Calculated properties

Formula  System  Method  Remark  ²H NMR quadrupolar coupling parameter C_Q [MHz]  Quadrupolar asymmetry parameter η_Q
amorphous InGaZnO4  H atom (neighbours In at 1.91 Å (which has 4 O), In at 1.95 Å (5 O); nearest O at 2.53 and 2.54 Å) at an O vacancy holding one H (charge +1; as H on metal; the missing O was bonded to 3 In and 1 Ga; nearest metals In at 1.9 Å, In at 2.1 Å, Ga at 2.4 Å, In at 2.4 Å and Ga at 3.3 Å)  r2SCAN meta-GGA  such values missed their lab check, which had only other elements; a learned potential made the glass; includes a lasting rearrangement of the glass  0.057  0.22